intermetallic RuAl (P4/mmm, tetragonal) | r2SCAN | calculated density: 8.020 g/cm3 | average distance from each atom to its closest neighbor: 2.582 Å | lattice parameter a: 2.978 Å | cell parameter along the c axis: 2.989 Å | mean distance between the ruthenium site and the 12 closest atoms: 2.714 Å; vs experiment: RuAl (CsCl type (B2), Pm-3m): density = 7.87 g/cm³ (theoretical density)
O2STi2 (C2, monoclinic) | PBEsol | calculated density: 4.244 g/cm3 | average distance from each atom to its closest neighbor: 2.039 Å | lattice parameter a: 5.245 Å | cell parameter along the b axis: 9.464 Å | cell parameter along the c axis: 5.238 Å | ∠(a, c) of the conventional cell: 105.9 °
KIrS2 (P-3m1) | r2SCAN | calculated density: 6.013 g/cm3 | average distance from each atom to its closest neighbor: 2.600 Å | lattice parameter a: 3.689 Å | cell parameter along the c axis: 6.923 Å | mean distance between the potassium site and the 8 closest atoms: 3.228 Å
intermetallic Ta2Mo3IrAl2 (P4mm, tetragonal) | r2SCAN | calculated density: 11.78 g/cm3 | average distance from each atom to its closest neighbor: 2.722 Å | lattice parameter a: 3.280 Å | cell parameter along the c axis: 11.74 Å | mean distance between the molybdenum site and the 14 closest atoms: 2.922 Å
AuClI2Li4 (P2/m, monoclinic) | r2SCAN | calculated density: 4.713 g/cm3 | average distance from each atom to its closest neighbor: 2.760 Å | lattice parameter a: 6.810 Å | cell parameter along the b axis: 4.019 Å | cell parameter along the c axis: 7.050 Å | ∠(a, c) of the conventional cell: 110.2 °
CuAu-ordered CuInTe2 | r2SCAN | calculated density: 5.928 g/cm3 | average distance from each atom to its closest neighbor: 2.649 Å | lattice parameter a: 4.416 Å | cell parameter along the c axis: 6.227 Å | smallest separation between any copper atom and another atom: 2.590 Å; vs experiment: CuInTe2 (chalcopyrite, I-42d): density = 6 g/cm³
intermetallic Fe2GaV (Fm-3m, cubic) | PBEsol | calculated density: 8.586 g/cm3 | average distance from each atom to its closest neighbor: 2.444 Å | mean bond length at the V site for 8-fold coordination: 2.444 Å
low-cristobalite AlPO4 (C2221) | HSE06 | calculated density: 2.140 g/cm3 | average distance from each atom to its closest neighbor: 1.554 Å | lattice parameter a: 7.249 Å | cell parameter along the b axis: 7.263 Å | cell parameter along the c axis: 7.190 Å | smallest separation between any aluminum atom and another atom: 1.733 Å; vs experiment: density = 2.28 g/cm³ (orthorhombic (pseudotetragonal), calculated from X-ray cell), a = 5.01 Å (C30 type, on the paper's own axes)
K2LiNbO4 (potassium lithium niobium oxide) (I-4, tetragonal) | PBEsol | calculated density: 3.109 g/cm3 | average distance from each atom to its closest neighbor: 2.084 Å | lattice parameter a: 5.765 Å | cell parameter along the c axis: 7.779 Å | mean distance between the lithium site and the 4 closest atoms: 1.992 Å
CaIrNiSi2 (calcium iridium nickel silicide) (I-4m2, tetragonal) | r2SCAN | calculated density: 7.243 g/cm3 | average distance from each atom to its closest neighbor: 2.499 Å | lattice parameter a: 3.981 Å | cell parameter along the c axis: 10.04 Å | mean distance between the nickel site and the 4 closest atoms: 2.354 Å
Ca2STe2Zn (Immm, orthorhombic) | r2SCAN | calculated density: 4.401 g/cm3 | average distance from each atom to its closest neighbor: 2.783 Å | lattice parameter a: 4.088 Å | cell parameter along the b axis: 6.328 Å | cell parameter along the c axis: 12.62 Å | mean distance between the zinc site and the 6 closest atoms: 2.921 Å
AgBa2IO2 (R-3m, rhombohedral) | r2SCAN | calculated density: 5.204 g/cm3 | average distance from each atom to its closest neighbor: 2.480 Å | lattice parameter a: 4.320 Å | cell parameter along the c axis: 32.07 Å | mean distance between the silver site and the 2 closest atoms: 2.024 Å
CuCdI3 (copper cadmium iodide) (C2/m, monoclinic) | rVV10 | calculated density: 5.485 g/cm3 | average distance from each atom to its closest neighbor: 2.756 Å | lattice parameter a: 18.67 Å | cell parameter along the b axis: 4.328 Å | cell parameter along the c axis: 8.550 Å | ∠(a, c) of the conventional cell: 102.6 °
PbCdSe2 (lead cadmium selenide) (P-4m2, tetragonal) | HSE06 | calculated density: 5.811 g/cm3 | average distance from each atom to its closest neighbor: 2.782 Å | lattice parameter a: 4.509 Å | cell parameter along the c axis: 13.42 Å | mean distance between the lead site and the 4 closest atoms: 2.948 Å
BaScZn2Ge2 (P-3m1) | r2SCAN | calculated density: 5.743 g/cm3 | average distance from each atom to its closest neighbor: 2.721 Å | lattice parameter a: 4.303 Å | cell parameter along the c axis: 8.263 Å | mean distance between the scandium site and the 12 closest atoms: 2.948 Å
Cr5FeIr2N2 (I4/mmm) | r2SCAN (remark: doubtful) | calculated density: 10.33 g/cm3 | average distance from each atom to its closest neighbor: 2.098 Å | lattice parameter a: 5.486 Å | cell parameter along the c axis: 7.778 Å | mean bond length at the Cr site for 2-fold coordination: 1.945 Å | mean bond length at the Fe site for 2-fold coordination: 1.924 Å
intermetallic BaSrPd4Sn4 (P-1, triclinic) | PBEsol | calculated density: 7.827 g/cm3 | average distance from each atom to its closest neighbor: 2.775 Å | lattice parameter a: 6.217 Å | cell parameter along the b axis: 6.354 Å | cell parameter along the c axis: 6.576 Å | mean bond length at the Ba site for 18-fold coordination: 3.647 Å
CdMgPb4S2Se4 (Cm, monoclinic) | r2SCAN | calculated density: 6.661 g/cm3 | average distance from each atom to its closest neighbor: 2.648 Å | lattice parameter a: 6.212 Å | cell parameter along the b axis: 17.29 Å | cell parameter along the c axis: 6.245 Å | ∠(a, c) of the conventional cell: 90.01 °
intermetallic TaRh3 (P63/mmc, hexagonal) | r2SCAN | calculated density: 14.09 g/cm3 | average distance from each atom to its closest neighbor: 2.710 Å | lattice parameter a: 5.498 Å | cell parameter along the c axis: 4.409 Å | mean distance between the rhodium site and the 12 closest atoms: 2.731 Å
BCa2HN2 (R-3m, rhombohedral) | HSE06 | calculated density: 2.111 g/cm3 | average distance from each atom to its closest neighbor: 1.901 Å | lattice parameter a: 3.766 Å | cell parameter along the c axis: 23.06 Å | mean distance between the calcium site and the 3 closest atoms: 2.327 Å; vs experiment: BCa2HN2 (orthorhombic, Pnma): density = 2.365 g/cm³ (calculated from X-ray cell)
Au2Rb2SSe (Amm2, orthorhombic) | r2SCAN | calculated density: 5.917 g/cm3 | average distance from each atom to its closest neighbor: 2.707 Å | mean bond length at the Se site for 2-fold coordination: 2.437 Å
intermetallic SrCaPtZn (F-43m, cubic) | r2SCAN | calculated density: 6.663 g/cm3 | average distance from each atom to its closest neighbor: 3.155 Å | lattice parameter a: 7.287 Å | mean distance between the zinc site and the 8 closest atoms: 3.155 Å
CCuS2W2 (P3m1, trigonal) | r2SCAN | calculated density: 9.823 g/cm3 | average distance from each atom to its closest neighbor: 2.198 Å | lattice parameter a: 3.382 Å | cell parameter along the c axis: 8.656 Å | avg. 1NN shell distance (W site): 2.284 Å
HgNa2S2Se2Si (C2, monoclinic) | r2SCAN | calculated density: 4.273 g/cm3 | average distance from each atom to its closest neighbor: 2.383 Å | lattice parameter a: 13.06 Å | cell parameter along the b axis: 5.274 Å | cell parameter along the c axis: 5.767 Å | ∠(a, c) of the conventional cell: 103.6 °
Pd2Ge (palladium germanide) (P4/nmm, tetragonal) | r2SCAN | calculated density: 10.21 g/cm3 | average distance from each atom to its closest neighbor: 2.446 Å | lattice parameter a: 3.804 Å | cell parameter along the c axis: 6.415 Å | smallest separation between any palladium atom and another atom: 2.407 Å; vs experiment: Pd2Ge (Fe2P type, P-62m): density = 10.69 g/cm³ (X-ray density)
ordered TaGe0.25Sn0.75 (Cm, monoclinic) | r2SCAN | calculated density: 12.44 g/cm3 | average distance from each atom to its closest neighbor: 2.796 Å | lattice parameter a: 9.878 Å | cell parameter along the b axis: 5.895 Å | cell parameter along the c axis: 5.307 Å | ∠(a, c) of the conventional cell: 95.16 °
BaTiO3 (barium titanium oxide) (P21/m, monoclinic) | r2SCAN | calculated density: 4.356 g/cm3 | average distance from each atom to its closest neighbor: 1.976 Å | lattice parameter a: 6.158 Å | cell parameter along the b axis: 4.037 Å | cell parameter along the c axis: 7.747 Å | ∠(a, c) of the conventional cell: 112.6 °; vs experiment: BaTiO3 (phase not stated): density = 6.02 g/cm³ (with 0.45 wt% Fe2O3)
intermetallic NbFe4 (I4/mmm, tetragonal) | r2SCAN | calculated density: 8.112 g/cm3 | average distance from each atom to its closest neighbor: 2.531 Å | lattice parameter a: 2.989 Å | cell parameter along the c axis: 14.49 Å | mean distance between the niobium site and the 8 closest atoms: 2.640 Å
CdMg2OS2 (Cm, monoclinic) | r2SCAN | calculated density: 3.446 g/cm3 | average distance from each atom to its closest neighbor: 2.229 Å | lattice parameter a: 19.86 Å | cell parameter along the b axis: 3.766 Å | cell parameter along the c axis: 6.577 Å | ∠(a, c) of the conventional cell: 109.1 °
Cl5CrK2O (Cm, monoclinic) | HSE06 | calculated density: 2.134 g/cm3 | average distance from each atom to its closest neighbor: 2.322 Å | lattice parameter a: 7.587 Å | cell parameter along the b axis: 12.88 Å | cell parameter along the c axis: 5.996 Å | ∠(a, c) of the conventional cell: 120.8 °
FHOTh (R-3m, rhombohedral) | r2SCAN+D3(BJ) | calculated density: 8.672 g/cm3 | average distance from each atom to its closest neighbor: 2.295 Å | lattice parameter a: 3.839 Å | cell parameter along the c axis: 24.12 Å | mean distance between the fluorine site and the 7 closest atoms: 2.571 Å
Zr3PdAl3Si2 (zirconium palladium aluminum silicide) (P-62m, hexagonal) | PBEsol | calculated density: 5.722 g/cm3 | average distance from each atom to its closest neighbor: 2.630 Å | lattice parameter a: 6.681 Å | cell parameter along the c axis: 3.883 Å | mean distance between the palladium site and the 9 closest atoms: 2.639 Å